Computed values

compound, space group, method, result
V₃Ru₃Rh₂, Pmmm, r²SCAN, resistivity times mean free path along worst axis 9.77 ×10⁻¹⁶ Ω m²; spin polarisation of current 3 %
Na₂MnInSe₄, P2/m, r²SCAN, site moments (Mn) 4.04 μB